{"formula": "Al₃AsPSb", "sg": "C222₁", "xc": "MACE-MPA-0 (machine-learned potential)", "formation energy [eV/atom]": -0.4}